First-principles data

When CaPdSn (Pnma, No. 62) is calculated with r²SCAN, the average volume per atom is 22.7 Å³ per atom. When Rb2BiSbTe4 (P2/m) is calculated with r2SCAN+rVV10, the static εr is 41.8. When LiPbLaSe3 (Imm2) is calculated with HSE, the calculated Eg (direct) is 2.50 eV. We ran r2SCAN, of the electrons alone, at long wavelengths on bismuth oxysulfide (Bi2O2S) (I4/mmm, No. 139) and found that its birefringence magnitude is 0.306 and its refractive index (RI) is 3.121. When Pd2SCl2 (I41/amd) is calculated with GW (G0W0 from r2SCAN), the calculated Eg is 1.93 eV. When HfTi2Ir2B2 (Cmmm, No. 65) is calculated with r²SCAN, the ΔEf is -1.01 eV/atom. We ran perturbation theory for the dielectric response (r2SCAN) on lithium iodide (LiI) (P63mc, No. 186) and found that its electronic dielectric constant used for the polaron calculation is 3.07. We ran r²SCAN on BaCoRuAs2 (I-4m2, No. 119) and found that its net magnetic moment μ is 0.00 μB/atom.